First-principles data

crystal & symmetry & system & method & remark & E$_{form}$ [eV] \\
\hline
TaWGe$_2$Si$_2$ & P4/mmm, tetragonal & neutral germanium-on-tungsten antisite defect, 24-atom cell, from the pure elements & r2SCAN+SOC & doubtful: it includes the strain energy of another functional's geometry & 4.60 \\